Simulation summary

| formula | symmetry | system | functional | remark | result |
|---|---|---|---|---|---|
| MgFeGe2O6 | C2/c | - | r²SCAN+U, with HSE06's ε∞ | - | highest vibration at Γ, with the longitudinal shift 886 cm⁻¹ |
| Mg2C3 (dimagnesium tricarbide) | Pnnm, No. 58 | - | first-order quasi-harmonic phonons in HSE06 (with r²SCAN's k-mesh correction) | - | volume at 300 K with vibrations by HSE06 12.71 Å³ per atom; share of the positive part of the expansion at 300 K that modes with a negative Grüneisen parameter cancel, by HSE06 0.00 % |
| Ba3Ge2As4 | P2_1/c, No. 14 | - | r²SCAN+rVV10 | - | shear modulus 26 GPa; Young's modulus 64 GPa |
| CaMnF6 | R-3, No. 148 | - | r²SCAN | - | calculated band gap 3.58 eV |
| CuPS(100) slab | Pnma, No. 62 | - | r²SCAN+rVV10 | - | surface energy 0.65 J/m² |
| ordered ZnSe0.2S0.8 | I-4m2, No. 119 | - | strained cells' levels (r²SCAN, without spin-orbit coupling) | - | electrons' deformation potential 6.4 eV |
| Cu2TiTe3 | C2/m | - | Meep, on r²SCAN+rVV10 | - | wire-grid extinction ratio at 248 nm 39.4 dB; wire-grid transmittance at 248 nm 43 % |
| Ca4ReN4 | P-1, No. 2 | - | GGA-PBEsol | - | density 4.99 g/cm³; energy above competing phases 57 meV/atom; states at Fermi level 0.41 per eV per atom |
| CsPO2S | P-1 | - | HSE | - | calculated band gap 5.57 eV |
| Y2Sc2Tl2O | I4/mmm, No. 139 | - | HSE | - | free path beyond which half of the heat is carried at 300 K by the Boltzmann equation in HSE06 62.0 nm; share of the heat-carrying phonons' scattering that is by four-phonon collisions at 300 K by the Boltzmann equation in HSE06 9.7 % |
| Ca2RuIrO6 | C2/m | - | r²SCAN | - | bulk modulus 177 GPa |
| In3Te2Se2 | C2/m | - | GGA-PBEsol | - | bulk modulus 43 GPa |
| La3Ti2N6 | I4/mmm | - | r²SCAN | - | product of λ and the phonons' mean square energy in r2SCAN, with any correction for spin-orbit coupling 387 meV²; logarithmic mean energy of the phonons that couple in r2SCAN, with any correction for spin-orbit coupling 25.9 meV |
| Ag2CdSiTe3S(001) slab | Cm, No. 8 | - | r²SCAN | may be polar | surface energy 0.62 J/m² |
| La5NiI5 | C2/m, No. 12 | - | HSE | - | formation energy -1.18 eV per atom |
| Sr2CuO3Cl | P4/nmm, No. 129 | - | Boltzmann equation in r²SCAN+U+rVV10 | without scattering by spins | lattice thermal conductivity in r2SCAN+U with dispersion forces at 300 K in the worst direction 1.48 W/(m K); ratio of the lattice thermal conductivity in r2SCAN+U with dispersion forces at 300 K in the best direction to that in the worst 3.64; mean lattice thermal conductivity in r2SCAN+U with dispersion forces at 300 K 4.09 W/(m K) |
| Li3LuCl6 | C2, No. 5 | - | r²SCAN | - | formation energy -2.27 eV per atom |
| FeSbTe | P2_1/c, No. 14 | - | r²SCAN+rVV10 | - | calculated band gap 0.46 eV |
| Ca3PdSi3(021) slab | Cmcm, No. 63 | - | r²SCAN | - | surface energy 0.83 J/m² |
| Hf4C3N | R-3m, No. 166 | - | r²SCAN, for the best-conducting or the mean polarisation | - | photon energy at which transitions between bands give an ε2 of 1 for the best-conducting or the mean polarisation 0.30 eV |
| BaSrTa2O7 | Immm, No. 71 | - | r²SCAN | - | formation energy -3.33 eV per atom |
| K2Hf2S5 | C2/m | wavelength: 850, thickness: 1000, diameter: 20, bias: 1, gap: HSE06, bands: hse06 | a photodiode's simulation (drift-diffusion, with HSE06's gap and carriers and r²SCAN+rVV10's spectrum) | for evenly absorbed light, since the calculation absorbs none | photodiode bandwidth 2.453 GHz; saturation current density 923.4 A/cm² |
| Sr3Rh2 | Cmmm, No. 65 | - | r²SCAN | - | density 4.80 g/cm³; energy above competing phases 32 meV/atom; cohesive energy 3.44 eV/atom; states at Fermi level 0.61 per eV per atom |
| SrCa2AlN3(100) slab | P2_1/c, No. 14 | - | r²SCAN | - | ionization energy 2.03 eV |
| Bi2SeS2 | R-3m, No. 166 | - | HSE | - | calculated least direct gap 1.22 eV |
| Cu2Ti3V(PO4)6 | P1, No. 1 | - | r²SCANh | the magnetic order is undecided | magnetic moment 0.03 μB per atom |
| Ag2GaBS4 | I-4, No. 82 | - | derived from AMSET without the carriers' screening of phonons (r²SCAN's bands fitted to HSE06's, with spin-orbit coupling), and from the phonons' Boltzmann equation (r²SCAN+rVV10) | - | peak figure of merit with holes at 600 K for the lattice scaled from 300 K 0.92 |
| PbPd2O4 | I4_1/a, No. 88 | - | GGA-PBEsol | - | formation energy -0.76 eV per atom |
| LiSr2ReO6(101) slab | I4/m, No. 87 | - | r²SCAN+rVV10 | may be polar | surface energy 1.14 J/m² |
| CdInAlSe4 | I-4 | (102) surface | r²SCAN+rVV10 | - | surface energy 0.66 J/m² |
| Hg6Sb5Br7 | Pa-3, No. 205 | - | a photodiode's simulation (drift-diffusion, with HSE06's gap and AMSET on r²SCAN's bands) | - | photodiode bandwidth 0.53 GHz; bandwidth-efficiency product 0.53 GHz; saturation current density 92.4 A/cm²; quantum efficiency at 355 nm 100 % |
| CuInSiTe4 | I-4, No. 82 | - | HSE | - | formation energy -0.29 eV per atom |